vacancy-ordered double perovskite Br$_{6}$Cs$_{2}$Sn by r²SCAN => V/N 36.8 Å³/atom
monoclinic ordered Sn$_{0.5}$Ge$_{0.5}$Sb$_{2}$Te$_{4}$ (C2/m, No. 12) by LDA (remark: doubtful: it includes the strain energy of another functional's geometry) => formation energy from the elements -0.08 eV per atom